DFT results

r²SCAN gives ZrAu3 (space group Pmmn) a bulk modulus K of 158 GPa.
PET-MAD-S 1.6 (machine-learned potential) predicts that ScHfPb (space group P4/nmm) has a bulk modulus K of 73 GPa.
MACE-MPA-0 (machine-learned potential) gives monoclinic ordered Al<sub>0.25</sub>Sc<sub>0.5</sub>In<sub>0.25</sub>N (space group P2/m) a bulk modulus K of 208 GPa.
r2SCAN+D3(BJ) gives monoclinic C<sub>4</sub>H<sub>4</sub>I<sub>2</sub>ZnN<sub>2</sub> (space group C2/c) a bulk modulus K of 17 GPa.
PET-MAD-S 1.6 (machine-learned potential) predicts that tetragonal Zr<sub>3</sub>MoC<sub>4</sub> (space group I4/mmm) has a bulk modulus K of 233 GPa.
MACE-MPA-0 (machine-learned potential) predicts that KAuS2O8 (space group P-1) has a bulk modulus K of 14 GPa.
GGA-PBEsol predicts that rhombohedral Sn<sub>3</sub>CuAu<sub>2</sub> (space group R-3c) has a bulk modulus K of 91 GPa.
GGA-PBEsol predicts that vacancy-ordered double perovskite Rb<sub>2</sub>SnCl<sub>6</sub> has a bulk modulus K of 14 GPa.
GAM predicts that tetragonal Ba<sub>2</sub>RuMgN (space group P4/mmm) has a bulk modulus K of 46 GPa.
PET-OMat-S (machine-learned potential) gives orthorhombic TiMo<sub>5</sub> (space group Cmmm) (using the HfMo<sub>5</sub> cell parameters) a bulk modulus K of 186 GPa.
SevenNet-l3i5+D3(BJ) (machine-learned potential) gives triclinic ordered Mg<sub>0.75</sub>Zn<sub>0.25</sub>Sn<sub>0.5</sub>Si<sub>0.5</sub>O<sub>3</sub> (space group P1) a bulk modulus K of 104 GPa.
GAM predicts that CrIr (space group P4/mmm) (on the lattice of VIr) has a bulk modulus K of 125 GPa.